crystal & symmetry & system & theory & remark & result \\
\hline
monoclinic SnHf$_{2}$Se$_{5}$Te & Cm & neutral Se monovacancy (site 4 of 5), cell size N$_{atoms}$ = 27 & TASK & - & computed widest gap near the Fermi level 0.334 eV; computed gap between filled and empty levels 0.000 eV \\
trigonal ZrAgKF$_{6}$ & P312 & neutral K self-interstitial, supercell size: 27 atoms, reference: pure elements & GGA-PBEsol & - & defect formation energy -1.9 eV \\
monoclinic Ge$_{4}$Bi$_{3}$InTe$_{10}$ & Pm & neutral Te monovacancy (site 5 of 10), supercell size: 36 atoms, reference: pure elements & MACE-MPA-0 (machine-learned potential) & doubtful: it includes the strain energy of another functional's geometry & defect formation energy 1.1 eV \\
rhombohedral Al$_{6}$Ag & R-3m & - & EAM (force field) & - & shear modulus (Hill average) 27.37 GPa; Young's modulus (Hill average) 74.18 GPa; elastic constant C11 125.1 GPa; elastic constant C12 68.10 GPa; elastic constant C13 64.06 GPa; elastic constant C33 125.4 GPa \\